{"compound": "an O vacancy with added S near the interface of amorphous Al2O3 on amorphous InGa3Zn2O8", "system": "0.7 Å into the amorphous Al2O3 from interface 1", "method": "DFT (r2SCAN)", "remark": "one site in one model; a metastable level in HSE06; the glass itself may hold the carrier; includes a wider rearrangement of the stack; the same calculation in HSE06 missed its lab check", "thermodynamic charge-state transition energy (+1/0) measured from the valence band top of amorphous InGa₃Zn₂O₈ [eV]": 0.40}